Computed values

Within r2SCAN, MoTiC2 (R3m, #160) (remark: without LO-TO splitting) is found to have a top optical phonon of 739 cm⁻¹.